Crystal & Space group & Case & Functional & Remark & Result \\
\hline
InAlAsSb & R3m, no. 160 & (11-20) slab, 5.9 Å film & MACE-MPA-0 (machine-learned potential) & - & surface energy 0.38 J/m2 \\
CoNiSi$_4$ & C2/m, no. 12 & (001) slab, 6.4 Å film & r2SCAN & doubtful: it includes the strain energy of another functional's geometry & surface energy 1.96 J/m2 \\
Si3C2Ge & Pmm2 & In substituting for Si (site 2 of 4), 1 in 12 & PBEsol & - & lattice constant a 3.113 Å; lattice constant b 10.79 Å; lattice constant c 4.832 Å; mean distance from the doped site to its 2 nearest neighbours 2.321 Å; change in volume per atom 3.089 % \\
HgIn & R-3m, no. 166 & Zn-for-In substitution, under +2.4% of biaxial strain in the (0001) plane, 1 in 16 & PBEsol & - & density of states within about 0.4 eV of the Fermi level 0.419 states/eV per atom \\